zinc-blende AlP | DFT (PBEsol) | mean lattice thermal conductivity at 300 K 86.11 W/(m K) | mean lattice thermal conductivity at 300 K with a single isotope of each element 86.11 W/(m K) [experimental value: thermal conductivity 0.9 W/(cm K) (zincblende)]